First-principles data

formula  symmetry  theory  result
Ca2In8Al  P4/mmm  r2SCAN  Ca 3d projected DOS at the Fermi level (states/eV per Ca atom) 0.33; In 5s projected DOS at the Fermi level (states/eV per In atom) 0.10; In 5p projected DOS at the Fermi level (states/eV per In atom) 0.30; Al 3p projected DOS at the Fermi level (states/eV per Al atom) 0.17
orthorhombic Ni3Ge  Pmmn  r2SCAN  Ni 3d projected DOS at the Fermi level (states/eV per Ni atom) 0.62; Ge 4s projected DOS at the Fermi level (states/eV per Ge atom) 0.040; Ge 4p projected DOS at the Fermi level (states/eV per Ge atom) 0.23
tetragonal Ga8Co4La  I4/mmm  r2SCAN  La 5d projected DOS at the Fermi level (states/eV per La atom) 0.58; La 4f projected DOS at the Fermi level (states/eV per La atom) 0.097; Co 3d projected DOS at the Fermi level (states/eV per Co atom) 0.96; Ga 4s projected DOS at the Fermi level (states/eV per Ga atom) 0.050; Ga 4p projected DOS at the Fermi level (states/eV per Ga atom) 0.19
Ti6NiS2  P-62m  r2SCAN  Ti 3d projected DOS at the Fermi level (states/eV per Ti atom) 0.57; Ni 3d projected DOS at the Fermi level (states/eV per Ni atom) 0.33; S 3p projected DOS at the Fermi level (states/eV per S atom) 0.035
Heusler InAu2Tm  -  r2SCAN  Tm 5d projected DOS at the Fermi level (states/eV per Tm atom) 0.67; Au 5d projected DOS at the Fermi level (states/eV per Au atom) 0.087; In 5s projected DOS at the Fermi level (states/eV per In atom) 0.039; In 5p projected DOS at the Fermi level (states/eV per In atom) 0.45
hexagonal AuNiS2  P6_3/mmc  r2SCAN  Ni 3d projected DOS at the Fermi level (states/eV per Ni atom) 0.46; Au 5d projected DOS at the Fermi level (states/eV per Au atom) 0.11; S 3p projected DOS at the Fermi level (states/eV per S atom) 0.38
tetragonal In2MnCuSe4  I-42m  r2SCAN+rVV10  Cu 3d projected DOS at the Fermi level (states/eV per Cu atom) 0.062; Mn 3d projected DOS at the Fermi level (states/eV per Mn atom) 0.71; In 5s projected DOS at the Fermi level (states/eV per In atom) 0.53; In 5p projected DOS at the Fermi level (states/eV per In atom) 0.13; Se 4p projected DOS at the Fermi level (states/eV per Se atom) 0.24
tetragonal Ga9Ru5Sr2  I4/mmm  r2SCAN  Sr 4d projected DOS at the Fermi level (states/eV per Sr atom) 0.36; Ru 4d projected DOS at the Fermi level (states/eV per Ru atom) 0.59; Ga 4s projected DOS at the Fermi level (states/eV per Ga atom) 0.023; Ga 4p projected DOS at the Fermi level (states/eV per Ga atom) 0.23
monoclinic RuNiP4  P2/m  r2SCAN  Ni 3d projected DOS at the Fermi level (states/eV per Ni atom) 0.19; Ru 4d projected DOS at the Fermi level (states/eV per Ru atom) 0.76; P 3p projected DOS at the Fermi level (states/eV per P atom) 0.19
monoclinic ordered Ba0.5Sr0.5Sb  Cm  r2SCAN+rVV10  Ba 5d projected DOS at the Fermi level (states/eV per Ba atom) 0.085; Sr 4d projected DOS at the Fermi level (states/eV per Sr atom) 0.081; Sb 5s projected DOS at the Fermi level (states/eV per Sb atom) 0.013; Sb 5p projected DOS at the Fermi level (states/eV per Sb atom) 0.13
cubic Zn2AcSr  Fm-3m  r2SCAN  Sr 4d projected DOS at the Fermi level (states/eV per Sr atom) 0.40; Ac 6d projected DOS at the Fermi level (states/eV per Ac atom) 0.95; Ac 5f projected DOS at the Fermi level (states/eV per Ac atom) 0.21; Zn 3d projected DOS at the Fermi level (states/eV per Zn atom) 0.007
hexagonal AlFeNb  P-62m  r2SCAN  Nb 4d projected DOS at the Fermi level (states/eV per Nb atom) 0.32; Fe 3d projected DOS at the Fermi level (states/eV per Fe atom) 0.48; Al 3p projected DOS at the Fermi level (states/eV per Al atom) 0.15
orthorhombic PtRh5V6  Immm  r2SCAN  V 3d projected DOS at the Fermi level (states/eV per V atom) 1.04; Rh 4d projected DOS at the Fermi level (states/eV per Rh atom) 0.34; Pt 5d projected DOS at the Fermi level (states/eV per Pt atom) 0.23
hexagonal Sn2In3RuSc3  P-62m  r2SCAN  Sc 3d projected DOS at the Fermi level (states/eV per Sc atom) 0.46; Ru 4d projected DOS at the Fermi level (states/eV per Ru atom) 0.17; In 5s projected DOS at the Fermi level (states/eV per In atom) 0.015; In 5p projected DOS at the Fermi level (states/eV per In atom) 0.12; Sn 5s projected DOS at the Fermi level (states/eV per Sn atom) 0.006; Sn 5p projected DOS at the Fermi level (states/eV per Sn atom) 0.058
NiSn2  P-1  r2SCAN  Ni 3d projected DOS at the Fermi level (states/eV per Ni atom) 0.46; Sn 5s projected DOS at the Fermi level (states/eV per Sn atom) 0.092; Sn 5p projected DOS at the Fermi level (states/eV per Sn atom) 0.36
tetragonal RuThSi3  I4mm  r2SCAN  Th 6d projected DOS at the Fermi level (states/eV per Th atom) 0.26; Th 5f projected DOS at the Fermi level (states/eV per Th atom) 0.24; Ru 4d projected DOS at the Fermi level (states/eV per Ru atom) 0.38; Si 3p projected DOS at the Fermi level (states/eV per Si atom) 0.17
Cs4Ag3CaF12  Im-3m  r2SCAN  Ag 4d projected DOS at the Fermi level (states/eV per Ag atom) 0.50; Ca 3d projected DOS at the Fermi level (states/eV per Ca atom) 0.010; F 2p projected DOS at the Fermi level (states/eV per F atom) 0.090
tetragonal Au4Ag3Pt  I4/mmm  r2SCAN  Pt 5d projected DOS at the Fermi level (states/eV per Pt atom) 0.37; Ag 4d projected DOS at the Fermi level (states/eV per Ag atom) 0.048; Au 5d projected DOS at the Fermi level (states/eV per Au atom) 0.091
ScPtAlSi  C2/m  r2SCAN  Sc 3d projected DOS at the Fermi level (states/eV per Sc atom) 0.53; Pt 5d projected DOS at the Fermi level (states/eV per Pt atom) 0.11; Al 3p projected DOS at the Fermi level (states/eV per Al atom) 0.16; Si 3p projected DOS at the Fermi level (states/eV per Si atom) 0.13
tetragonal GaMoHf2  P4/mmm  r2SCAN  Hf 5d projected DOS at the Fermi level (states/eV per Hf atom) 0.46; Mo 4d projected DOS at the Fermi level (states/eV per Mo atom) 0.43; Ga 4s projected DOS at the Fermi level (states/eV per Ga atom) 0.014; Ga 4p projected DOS at the Fermi level (states/eV per Ga atom) 0.21
orthorhombic Cu5Cs2Se4  Cmcm  r2SCAN  Cu 3d projected DOS at the Fermi level (states/eV per Cu atom) 0.35; Se 4p projected DOS at the Fermi level (states/eV per Se atom) 0.52
orthorhombic Sn2Cu4La3Ge2  Immm  r2SCAN  Ge 4p projected DOS at the Fermi level (states/eV per Ge atom) 0.13
rhombohedral PaHICl  R3m  r2SCAN+rVV10  Pa 6d projected DOS at the Fermi level (states/eV per Pa atom) 0.060; Pa 5f projected DOS at the Fermi level (states/eV per Pa atom) 0.15; H 1s projected DOS at the Fermi level (states/eV per H atom) 0.001; I 5p projected DOS at the Fermi level (states/eV per I atom) 0.003; Cl 3p projected DOS at the Fermi level (states/eV per Cl atom) 0.001
orthorhombic ordered CaAu3Ge0.5Si0.5  Pmmn  r2SCAN  Ca 3d projected DOS at the Fermi level (states/eV per Ca atom) 0.26; Au 5d projected DOS at the Fermi level (states/eV per Au atom) 0.063; Ge 4s projected DOS at the Fermi level (states/eV per Ge atom) 0.045; Ge 4p projected DOS at the Fermi level (states/eV per Ge atom) 0.36; Si 3p projected DOS at the Fermi level (states/eV per Si atom) 0.32
monoclinic Ru2Pu2CP2  C2/m  r2SCAN  Pu 6d projected DOS at the Fermi level (states/eV per Pu atom) 0.25; Pu 5f projected DOS at the Fermi level (states/eV per Pu atom) 1.27; Ru 4d projected DOS at the Fermi level (states/eV per Ru atom) 0.31; C 2p projected DOS at the Fermi level (states/eV per C atom) 0.12; P 3p projected DOS at the Fermi level (states/eV per P atom) 0.13
Cu6Au2Ge  P2/m  r2SCAN  Cu 3d projected DOS at the Fermi level (states/eV per Cu atom) 0.11; Au 5d projected DOS at the Fermi level (states/eV per Au atom) 0.079; Ge 4s projected DOS at the Fermi level (states/eV per Ge atom) 0.073; Ge 4p projected DOS at the Fermi level (states/eV per Ge atom) 0.50
monoclinic Zn7Au4Ba3  C2/m  r2SCAN  Ba 5d projected DOS at the Fermi level (states/eV per Ba atom) 0.58; Au 5d projected DOS at the Fermi level (states/eV per Au atom) 0.047; Zn 3d projected DOS at the Fermi level (states/eV per Zn atom) 0.005
monoclinic ordered Ba0.5Sr0.5As2  Pm  r2SCAN+rVV10  Ba 5d projected DOS at the Fermi level (states/eV per Ba atom) 0.039; Sr 4d projected DOS at the Fermi level (states/eV per Sr atom) 0.026; As 4s projected DOS at the Fermi level (states/eV per As atom) 0.008; As 4p projected DOS at the Fermi level (states/eV per As atom) 0.067
cubic ordered Ba0.75Sr0.25Au  Im-3m  r2SCAN  Ba 5d projected DOS at the Fermi level (states/eV per Ba atom) 0.99; Sr 4d projected DOS at the Fermi level (states/eV per Sr atom) 0.92; Au 5d projected DOS at the Fermi level (states/eV per Au atom) 0.053
tetragonal Ir4Lu5Si10  P4/mbm  r2SCAN  Lu 5d projected DOS at the Fermi level (states/eV per Lu atom) 0.45; Lu 4f projected DOS at the Fermi level (states/eV per Lu atom) 0.004; Ir 5d projected DOS at the Fermi level (states/eV per Ir atom) 0.31; Si 3p projected DOS at the Fermi level (states/eV per Si atom) 0.22
PdGeTe4  Cmc21  r2SCAN+rVV10  Pd 4d projected DOS at the Fermi level (states/eV per Pd atom) 0.27; Ge 4s projected DOS at the Fermi level (states/eV per Ge atom) 0.13; Ge 4p projected DOS at the Fermi level (states/eV per Ge atom) 0.078; Te 5s projected DOS at the Fermi level (states/eV per Te atom) 0.018; Te 5p projected DOS at the Fermi level (states/eV per Te atom) 0.33
SrLaAg2  Fm-3m  r2SCAN  Sr 4d projected DOS at the Fermi level (states/eV per Sr atom) 0.76; La 5d projected DOS at the Fermi level (states/eV per La atom) 1.20; La 4f projected DOS at the Fermi level (states/eV per La atom) 0.17; Ag 4d projected DOS at the Fermi level (states/eV per Ag atom) 0.053